Computed values

r2SCAN-D4//ωB97X-D3(BJ) run on dissociative attachment of a free electron to NiOI (gas phase, products NiO⁻ and I) (remark: not checked against measurements; a ground state's spin is unsure) finished: thermodynamic threshold (T = 0 K) = 1.08 eV
r2SCAN run on amorphous InGaZnO4 (cooled at 3 K/ps), O atom (bonded to 1 In, 1 Ga and 1 Zn at 1.82 to 2.08 Å), defect-free, quenched sample 8 (remark: such values missed their lab check; a learned potential made the glass) finished: C_Q (e²qQ/h) of ¹⁷O = 5.58 MHz, EFG tensor asymmetry = 0.06
TASK on r2SCAN geometries run on InGaZnO4 (R3m) containing 1.4×10²¹ cm⁻³ of Nb_Ga defects (11.1% of Ga sites), crystal with Ga and Zn in separate layers, periodic array of neutral dopants, at the undoped r2SCAN lattice, site symmetry m, no spin-orbit coupling (remark: not checked against measurements; another form is close in energy, and other methods may prefer it) finished: mean energy of the minority-spin Nb d level in the conduction band (above the valence band edge) = 5.13 eV, bottom of the minority-spin Nb d level in the conduction band (above the valence band edge) = 4.68 eV, top of the minority-spin Nb d level in the conduction band (above the valence band edge) = 5.69 eV, minority-spin Nb d-level occupancy in the CB = 0.0 %, share on Nb of the minority-spin Nb d level in the conduction band = 65 %
scalar-relativistic r2SCAN run on single gas-phase pair of neutral O and I atoms, lowest electronic state found, positive if the I end is positive finished: dipole moment at a separation of 1.1 Å = -0.66 D, dipole moment at a separation of 1.2 Å = 0.02 D, dipole moment at a separation of 1.3 Å = 0.64 D, dipole moment at a separation of 1.4 Å = 1.18 D, dipole moment at a separation of 1.5 Å = 1.62 D, dipole moment at a separation of 1.6 Å = 1.94 D